Simulation summary

r²SCAN+U run on Mg4VO5 (C2/m, #12), temperature: 300 (remark: without scattering by spins) finished: κl,avg (300 K, isotopically pure, BTE, r²SCAN+U) = 30.31 W/m-K, κph,a (300 K, r2SCAN+U BTE) = 27.57 W/m-K, κL along c at 300 K (r2SCAN+U, phonon BTE) = 25.73 W/m-K